formula, space group, theory, remark, result
CrSiF6, P-1, r2SCAN+U, -, average volume of chromium atoms by Bader partitioning 10.6 Å3; average volume of silicon atoms by Bader partitioning 2.3 Å3; average volume of fluorine atoms by Bader partitioning 13.5 Å3
GeAsTe3, P21/m, r2SCAN+rVV10, -, lightness in the CIE L*a*b* color space 81; a* (CIELAB colour) -1; colour coordinate b* -4; chroma C* 4
Ni2SrP3, No. 14, r2SCAN shifted to the HSE06 gap, -, n at 589 nm along the indicatrix axis 21° from the crystallographic c axis 2.32; real part of the refractive index at 589 nm with the electric field 38° off the a axis 3.08; real part of the refractive index for E ∥ b at 589 nm 3.34
Zn2GeSiP4, No. 82, r²SCAN, -, bulk elastic modulus 89 GPa
InNi2Y2, No. 127, r²SCAN, "metallic, and in good metals electrons carry most of the heat", "K/G 2.27; longitudinal elastic wave velocity (vl) 4.50 km/s; transverse speed of sound 2.37 km/s; average sound speed v_avg 2.65 km/s; Debye temperature 291 K; κph,min 0.70 W/m-K"
CoCrHf, No. 74, r²SCAN, -, worst-axis ρ0λ 14.8 ×10⁻¹⁶ Ω m²
AlTaRu2, No. 123, r²SCAN, -, Im ε_inter at ħω = 3 eV 28; Im ε_inter at ħω = 5 eV 13
BaCo2Sn8, Cccm, r²SCAN, -, average volume of barium atoms by Bader partitioning 28.8 Å3; average volume of cobalt atoms by Bader partitioning 14.4 Å3; average volume of tin atoms by Bader partitioning 26.8 Å3